Calculated properties

compound; space group; system; functional; remark; result
intermetallic Ba3Sr; Cmcm; -; DFT-PBEsol; -; density of states within about 0.2 eV of the Fermi level 1.196 states/eV per atom
(110)-oriented intermetallic Ag4Al surface; I4/m; d_slab = 9.0 Å; hybrid DFT (HSE06); doubtful; density of states within about 0.2 eV of the Fermi level 0.269 states/eV per atom
(001)-oriented intermetallic MnAu2Sn6 surface; Immm; d_slab = 21.4 Å; DFT (r2SCAN); -; "density of states within about 0.2 eV of the Fermi level 0.433 states/eV per atom; spin polarisation near the Fermi level -10.61 %; largest spin moment on one atom 3.411 μB"
intermetallic TiAuZn2; -; slab model of the (110) surface, ≈9-Å-thick layer; HSEsol; -; density of states within about 0.2 eV of the Fermi level 0.407 states/eV per atom
Au3In; Pmmn; -; DFT (r2SCAN); -; density of states within about 0.2 eV of the Fermi level 0.292 states/eV per atom
intermetallic PdAu3; P6_3/mmc; -; DFT-PBEsol; -; density of states within about 0.2 eV of the Fermi level 0.316 states/eV per atom
(110)-oriented intermetallic LaYAg2 surface; P4/mmm; d_slab = 7.7 Å; DFT-PBEsol; -; density of states within about 0.2 eV of the Fermi level 1.093 states/eV per atom
(0001)-oriented intermetallic AuAl surface; P6_3/mcm; d_slab = 4.8 Å; optB88-vdW; doubtful; density of states within about 0.2 eV of the Fermi level 0.367 states/eV per atom
intermetallic La3Ag2Zn; -; slab model of the (110) surface, t_film ≈ 11 Å, surface ∥ parent {110}_cubic, outermost La → Y; vdW-DF2; -; density of states within about 0.2 eV of the Fermi level 1.140 states/eV per atom
Sc4IrBi2; I4/mcm; (101) surface, 12.3 Å film; DFT (r2SCAN); -; density of states within about 0.2 eV of the Fermi level 0.622 states/eV per atom
HfB2 (hafnium boride); -; slab model of the (10-11) surface, thickness ≈ 15 Å, Ti substituted for the outermost Hf; DFT (r2SCAN); -; density of states within about 0.2 eV of the Fermi level 0.185 states/eV per atom
intermetallic Hf2CoNi6; C2/m; -; DFT-PBEsol; -; "density of states within about 0.2 eV of the Fermi level 1.027 states/eV per atom; spin polarisation near the Fermi level -9.86 %; shear modulus (Hill average) 90.11 GPa; Young's modulus (Hill average) 236.7 GPa; largest spin moment on one atom 0.284 μB; Poisson's ratio (Hill average) 0.314"
(110)-oriented intermetallic Zn3Al surface; P4/mmm; d_slab = 9.8 Å; hybrid DFT (HSE06); -; density of states within about 0.2 eV of the Fermi level 0.368 states/eV per atom
(10-11)-oriented intermetallic Ta7Ir6 surface; R-3m; d_slab = 13.4 Å; HSE03; -; density of states within about 0.2 eV of the Fermi level 0.791 states/eV per atom
(101)-oriented intermetallic Rh4Pt surface; I4/m; d_slab = 9.7 Å; r2SCAN+SOC; -; density of states within about 0.2 eV of the Fermi level 1.492 states/eV per atom
Zr3MoAl2N2 (zirconium molybdenum aluminum nitride); P3m1; (11-20) slab, d_slab = 4.8 Å; hybrid DFT (HSE06); -; density of states within about 0.2 eV of the Fermi level 0.361 states/eV per atom
CaIrGa3; I4mm; (100) surface, 6.3 Å film; hybrid DFT (HSE06); -; density of states within about 0.2 eV of the Fermi level 0.417 states/eV per atom
Zr2InN (zirconium indium nitride); Cmcm; -; HSEsol; -; density of states within about 0.2 eV of the Fermi level 0.441 states/eV per atom
(001)-oriented intermetallic Ti2Rh3 surface; I4/mmm; d_slab = 14.9 Å; HSE12; -; density of states within about 0.2 eV of the Fermi level 0.374 states/eV per atom
(110)-oriented intermetallic V2RhPt3 surface; Pmm2; d_slab = 6.6 Å; WC; -; density of states within about 0.2 eV of the Fermi level 1.065 states/eV per atom
Nb2CrRuN2 (niobium chromium ruthenium nitride); P4mm; (110) slab, d_slab = 8.5 Å; DFT (r2SCAN); -; density of states within about 0.2 eV of the Fermi level 0.715 states/eV per atom
(001)-oriented CaIrInGa2Al surface; Pmma; d_slab = 21.3 Å; optB88-vdW; -; density of states within about 0.2 eV of the Fermi level 0.383 states/eV per atom
WRu3CoSi5; P4mm; (110) surface, 4.1 Å film; DFT-PBEsol; -; density of states within about 0.2 eV of the Fermi level 0.670 states/eV per atom
(110)-oriented intermetallic TaPt2 surface; Immm; d_slab = 11.4 Å; r2SCAN+SOC; -; density of states within about 0.2 eV of the Fermi level 0.471 states/eV per atom